Simulation summary

thermal ALD of NiSi on Ni/Si-terminated NiSi(010) (axes b < a < c) from NiCp(NO), then Si3H8, doses: 10 Pa for 2 s then 100 Pa for 10 s, with 5 s purges
functional: a mean-field microkinetic model on rev-vdW-DF2 (worse than guessing on published processes)
remark: this model missed its lab check; growth from the precursor alone may be false; the model has no sink for the precursor's carbon, so any that stays limits growth; no growth of NiSi, with solid Si3N4 favoured; that may be false, as this functional puts deposition too far uphill
net number of Ni atoms deposited per unit area per cycle at 400 °C: 0.00 atoms/nm²
net number of Si atoms deposited per unit area per cycle at 400 °C: 0.00 atoms/nm²

ALD cycle of NiCp(NO) then H2O2 depositing Ni thermally on Ni(111), doses: 10 Pa for 2 s then 100 Pa for 10 s, with 5 s purges
functional: a mean-field microkinetic model on rev-vdW-DF2 (worse than guessing on published processes)
remark: this model missed its lab check; may miss an oxide, with no Hubbard U; the model has no sink for the precursor's carbon, so any that stays limits growth; self-limited growth
net number of Ni atoms deposited per unit area per cycle at 300 °C: 3.3 atoms/nm²
net number of Ni atoms deposited per unit area per cycle at 400 °C: 4.3 atoms/nm²